DFT results

| Crystal | Symmetry | Case | Method | Remark | avg. 1NN radial relaxation around the defect (+ outward, − inward) [angstrom] | Largest host-atom relaxation distance [angstrom] |
|---|---|---|---|---|---|---|
| CdSe | Fm3̄m, no. 225 | neutral Cd vacancy defect (Vac_Cd), 32-atom cell | DFT-PBE | - | 0.145 | 0.200 |
| MgZn2O3 | Cm | neutral O vacancy (site 4 of 6), 36-atom cell | DFT-PBE | - | -0.182 | 0.209 |
| InGa3Se4 | P3m1 | neutral Ga vacancy (site 1 of 3), under -1% of biaxial strain in the (0001) plane, 32-atom cell | PBE+D3(BJ) | - | -0.456 | 0.823 |
| Al₂C₃Hf₅ | R3̄m, no. 166 | neutral C vacancy defect (Vac_C) (site 2 of 2), 30-atom cell | DFT-PBE | - | 0.062 | 0.067 |
| Hf₃NbO₈ | Pmm2, no. 25 | neutral Hf vacancy defect (Vac_Hf) (site 1 of 2), 24-atom cell | DFT-PBEsol | - | 0.162 | 0.536 |
| InGa3AlP5 | R3m | neutral In-on-P antisite (site 3 of 5), 40-atom cell | DFT-r2SCAN | - | 0.212 | 0.228 |
| SnGeSi2O8 | Cmmm | neutral Si vacancy, 24-atom cell | DFT-PBEsol | - | 0.157 | 0.291 |
| Pd₂Si | Pnma, no. 62 | neutral Pd vacancy defect (Vac_Pd) (4-fold site), 24-atom cell | DFT-r2SCAN | - | -0.076 | 0.255 |
| ordered Sc₀.₆Al₀.₄N | R3̄m, no. 166 | neutral Sc vacancy defect (Vac_Sc) (site 1 of 2), 40-atom cell | DFT-PBEsol | - | 0.093 | 0.103 |
| In₆P₅Sb | P1, no. 1 | neutral P on the In site (P_In) (site 5 of 6), 36-atom cell | DFT-PBEsol | - | -0.122 | 0.237 |
| TaMoS3Se | P3m1 | neutral Mo-on-Ta antisite, 24-atom cell | PBE+D3(BJ) | - | -0.029 | 0.031 |
| AlGa₂In₃P₆ | P3m1, no. 156 | neutral P vacancy defect (Vac_P) (site 5 of 6), 36-atom cell | DFT-PBEsol | - | -0.261 | 0.392 |
| SnGe3 | P3m1 | neutral Ge vacancy (next to 4 Ge), 36-atom cell | DFT-r2SCAN | - | -0.594 | 2.170 |
| AuCoHf₂Sn₂ | R3m, no. 160 | neutral Hf vacancy defect (Vac_Hf) (4-fold site), 24-atom cell | DFT-PBEsol | - | -0.001 | 0.131 |
| Al₅InN₆ | R3, no. 146 | neutral N vacancy defect (Vac_N) (site 4 of 4), 24-atom cell | DFT-r2SCAN | - | 0.045 | 0.051 |
| KNa2AuO2 | Pnnm | neutral O vacancy, 24-atom cell | DFT-PBE | - | -0.045 | 0.360 |
| Ba₂O₆SnZr | I4/m, no. 87 | neutral Zr on the Ba site (Zr_Ba), 30-atom cell | DFT-PBEsol | - | -0.135 | 1.660 |
| Cd₆SSe₅ | R3, no. 146 | neutral Cd vacancy defect (Vac_Cd) (site 4 of 4), 24-atom cell | DFT-r2SCAN | - | -0.087 | 0.093 |
| Li3SbTe4 | P-43m | neutral Li vacancy, 32-atom cell | DFT-PBE | - | 0.131 | 0.132 |
| As₂CoMnNa₂ | P4̄m2, no. 115 | neutral Co vacancy defect (Vac_Co), 24-atom cell | DFT-PBE | doubtful | 0.034 | 0.075 |
| Mg₂Sn | P6̄2m, no. 189 | neutral Mg vacancy defect (Vac_Mg) (next to 6 Mg and 6 Sn), 36-atom cell | DFT (LDA) | - | -0.041 | 0.135 |
| Cd₄MnS₅ | Cm, no. 8 | neutral Cd vacancy defect (Vac_Cd) (site 1 of 4), 30-atom cell | DFT-PBEsol | - | -0.062 | 0.228 |
| AlSSeTl | R3m, no. 160 | neutral Tl on the Al site (Tl_Al), 28-atom cell | DFT-PBEsol | - | 0.216 | 0.229 |
| monoclinic InO₄Ta | - | neutral O vacancy defect (Vac_O) (next to 1 In and 2 Ta), 24-atom cell | DFT-r2SCAN | - | -0.137 | 0.678 |
| GeSi5C5Sn | Cm | neutral Si vacancy (site 5 of 5), 36-atom cell | DFT-PBEsol | - | 0.026 | 1.791 |
| I₂Li₄PbSe₂ | P4/mmm, no. 123 | neutral Pb on the Se site (Pb_Se), 36-atom cell | DFT-PBEsol | - | 0.148 | 1.332 |
| AlGa₂Sb₃ | Pm, no. 6 | neutral Sb vacancy defect (Vac_Sb) (site 4 of 6), 24-atom cell | DFT-r2SCAN | - | -0.179 | 0.515 |
| rhombohedral Sb | R3̄m, no. 166 | neutral single vacancy (Vac_Sb), 32-atom cell | DFT-PBEsol | - | -0.197 | 0.203 |
| ordered Ga₀.₅Al₀.₅B₂N₃ | P3m1, no. 156 | neutral Al on the Ga site (Al_Ga), 48-atom cell | DFT-PBE | - | -0.041 | 0.057 |
| ordered AlSe₀.₈₇₅S₀.₁₂₅ | Cm, no. 8 | neutral S on the Se site (S_Se) (site 1 of 7), 32-atom cell | PBE+D3(BJ) | - | -0.045 | 0.046 |
| AlGa₃In₂N₆ | Pm, no. 6 | neutral In on the Ga site (In_Ga) (site 1 of 3), 24-atom cell | DFT-PBE | - | 0.134 | 0.149 |
| B2 AlIr | - | neutral Al vacancy defect (Vac_Al), 64-atom cell | DFT-r2SCAN | - | 0.016 | 0.068 |